DFT results

AgAuGa2Te2Se2 (C2) by r²SCAN+rVV10 → volume per atom 27.0 Å³ per atom
magnesium tantalum nitride (Mg5Ta3N8) (R-3m), neutral nitrogen-site vacancy (V_N) by r²SCAN → change in net spin moment caused by a single vacancy 0.00 μB
hafnium titanium nitride (Hf2TiN) (P63/mmc) by r²SCAN → magnetic moment per atom 0.00 μ_B/atom
Bi4HfSi5O18 (Pm), non-spin-polarized by r²SCANh → E_form -2.48 eV per atom